- clean Ta(110), ordered monolayer of the carboxylic acid C7H6O2 (R-COOH → RCOO* + ½ H2, R = phenyl), grafting density 5.21 molecules/nm², 2 per simulation cell: r2SCAN+rVV10 on rev-vdW-DF2 geometries (remark: not checked against measurements) surface work function prior to functionalisation 5.02 eV
- clean Al(111), ordered monolayer of the amine C4H11N (R-NH2 → RNH2*, R = butyl), grafting density 3.63 molecules/nm², 1 per simulation cell: optB88-vdW on rev-vdW-DF2 geometries (remark: not checked against measurements; noisy by about 0.05 eV) surface work function prior to functionalisation 4.22 eV
- clean Ir(111), ordered monolayer of the thiol C11H24S (R-SH → RS* + ½ H2, R = undecyl), grafting density 5.24 molecules/nm², 1 per simulation cell: optB88-vdW on rev-vdW-DF2 geometries (remark: not checked against measurements; noisy by about 0.05 eV) surface work function prior to functionalisation 5.77 eV
- clean Cu(100), ordered monolayer of the phosphonic acid C6H2F5O3P (R-PO(OH)2 → RPO3H* + ½ H2, R = pentafluorophenyl), grafting density 3.94 molecules/nm², 2 per simulation cell: optB88-vdW on rev-vdW-DF2 geometries (remark: not checked against measurements; noisy by about 0.05 eV) surface work function prior to functionalisation 4.86 eV